Simulation summary

compound & space group & system & theory & remark & work function [eV] \\
\hline
LaRhSi & P213 & (001) surface, 12.7 Å film & LDA & - & 3.56 \\
MnAu4Ag(101) surface & #123 & d_slab = 6.3 Å & r2SCAN+rVV10 & not the ground state & 4.85 \\
NbVC(010) surface & #12 & d_slab = 4.5 Å & HISS & - & 3.47 \\
Rb2CrCl4(100) surface & #139 & d_slab = 9.9 Å & PBEsol+U & - & 3.51 \\